With r²SCAN, we obtain for Ba3Lu2MoO9 in P-3m1 an optical dielectric constant of 4.73, a minimum optical phonon frequency at q = 0 of -41 cm⁻¹ and a highest zone-centre phonon wavenumber with the longitudinal-optical (LO) correction of 788 cm⁻¹. Calculations on La2Ni4ZnSi3 in P4mm with r²SCAN (remark: the magnetic order is undecided) yield a largest atomic magnetic moment of 0.40 Bohr magnetons, a μ_0M_s of 0.06 T, a magnitude of the spin polarization at the Fermi level of 13 % and an E(lowest non-FM order) − E(FM) of 0.0 meV per magnetic atom. With r²SCAN, we obtain for the (11-20) surface of D019 Fe3Ga in P63/mmc a surface formation energy of 2.03 J m⁻². Calculations on In3CrO6 in Ia-3 with r²SCAN yield a shear modulus of 74 GPa and a Young modulus of 194 GPa. With ensemble Monte Carlo (on r²SCAN's valleys corrected by HSE06), we obtain for Ag2BeGeO4 in I-4 a longitudinal electron mobility (∥ E, Monte Carlo, 600 K) of 49 cm²/(V s), an electron ⟨E⟩ at 100 kV/cm, 600 K of 0.089 eV, an average electron velocity over the first 50 nm at 100 kV/cm and 600 K of 0.44 10⁷ cm/s and a 600 K electron drift velocity under an applied field of 100 kV/cm of 0.47 10⁷ cm/s. With HSE06, on the structure from r²SCAN0, of the electrons alone, at long wavelengths, we obtain for BaZnO2 in P3121 an index of refraction calculated with HSE06 of 1.898 and a Δn (HSE06) of 0.009. Calculations on CuCd2GaTe4 in I-4 (temperature: 300) with Boltzmann equation in r²SCAN yield an average lattice thermal conductivity at 300 K (r2SCAN) of 4.82 W/(m·K), a minimum over directions of the lattice thermal conductivity κ_l at 300 K from r2SCAN Boltzmann transport of 4.36 W/(m·K), a κ_L,max/κ_L,min at 300 K (r2SCAN, BTE) of 1.16, an average phonon linewidth-to-frequency ratio at 300 K from the Boltzmann transport equation with r2SCAN of 1.65 % and a Wigner coherence term as a fraction of the total lattice thermal conductivity at 300 K (r2SCAN, Boltzmann transport) of 1.90 %. With r²SCAN, we obtain for Ta2CN in P4/mmm a formation energy per atom of -0.84 eV per atom. With AMSET (on r²SCAN's bands), we obtain for rhombohedral DyOF a μ_n (photodiode) of 13.3 cm²/(V s) and a hole mobility in the photodiode of 4.6 cm²/(V s). Calculations on Ca2ScRuO6 in P21/c with r²SCAN yield a magnetic moment per atom of 0.00 μ_B/atom. With HSE, we obtain for Ag2GaBTe4 in I-4 a computed electronic band gap of 1.61 eV. Calculations on Ba2MgAg3Bi4 in P-4m2 with r²SCAN+rVV10 yield a bulk modulus of 49 GPa. With HSE, we obtain for Mg5ZnN4 in Pmmn a computed direct band gap of 2.13 eV. With HSE, we obtain for stannite CuZn2GaS4 a κ_L along the highest-κ_L direction (BTE, HSE06, 300 K) of 15.50 W/(m·K). Calculations on YZr3Ir2 in Pmc21 with r²SCAN yield a shear modulus of 33 GPa and a Young modulus of 91 GPa. Calculations on yttrium aluminum garnet (Y3Al5O12) with r²SCAN, of the electrons alone, at long wavelengths yield a birefringence Δn of 0.000 and a refractive index of 1.844. When Y3Al5O12 (Ia-3d) is measured, the refractive index is 1.83 (garnet, at 1060 nm). With r²SCAN+rVV10, we obtain for a LiSn4Se5(100) slab in I4/m a work function Φ of 4.54 eV. Calculations on MnTi2S6 in C2/m with r²SCAN yield a D_calc of 3.10 g/cm^3, an E_compound − E_competing phases of 22 meV/atom and a cohesive energy per atom of 4.61 eV per atom. With GGA-PBEsol, we obtain for PrMgGa in P-62m (remark: 4f moments left out) a magnetic moment per atom of 0.00 μ_B/atom. Calculations on V8Rh in I4/mmm with r²SCAN yield a D_calc of 7.14 g/cm^3, an E_compound − E_competing phases of 2 meV/atom, a cohesive energy per atom of 4.92 eV per atom and a DOS at E_F of 1.17 per eV per atom. Calculations on Gd3As2Te in C2/m with r²SCAN yield a shear modulus of 47 GPa and a Young modulus of 116 GPa. Calculations on LiNO3 in R-3c with strained cells' levels (r²SCAN, without spin-orbit coupling) yield a hole deformation potential of 1.2 eV. With r²SCAN, we obtain for Na4GeO4 in P-1 a maximum directional lattice thermal conductivity at 300 K from the Boltzmann transport equation with r2SCAN of 3.72 W/(m·K). With HSE, we obtain for Zn2SnGeP4 in I-4 a computed direct band gap of 2.06 eV.